First-principles data

α-quartz SiO2 (space group P3221), As on Si's site next to F on O's site, charge +1, spin 1/2, about C1 symmetry, nucleus: O with 1 Si at 1.66 Å and 1 As at 1.72 Å, 1.72 Å from the atom with the most spin / PBEsol on HSE06 geometries (remark: this charge is never the stable one) / ¹⁷O isotropic hyperfine coupling constant: -21.6 MHz / electron–nuclear dipolar coupling constant T for ¹⁷O (A∥ = A_iso + 2T): -24.3 MHz / electric quadrupole interaction constant eQV_zz/h of O-17: -7.05 MHz / integrated spin magnetization in the atom's Voronoi volume: 0.137 electrons
clean Ca-terminated CaSi(010) surface (CrB-type structure), cut with its top layer 0.75 Å above the next (Si) layer, primitive surface cell / r²SCAN / top interlayer relaxation Δd12 (negative = contraction): -12.2 %
Cl on O's site in a stack of amorphous HfO₂ between Pt(111) electrodes, 2.1 Å from the electrode's outer plane at interface 1, at a site bonded to 2 Hf + 1 Pt, 9.9×10¹³ per cm² / LAK (remark: one site in one model; includes another atom's leaving its site; includes a wider rearrangement of the stack; run without spin; not checked against measurements) / formation energy at the metal gate Fermi level, chemical potentials from Cl₂ and O₂ molecules: 2.28 eV
monoclinic HfO₂ (space group P2₁/c, #14), interstitial iron atom (Feᵢ), charge -1, spin 1/2, about C1 symmetry, nucleus: O with 3 Hf at 2.05 to 2.15 Å, 2.77 Å from the atom with the most spin / HSE / p contribution to the site's PAW-sphere spin magnetisation: 0.014 electrons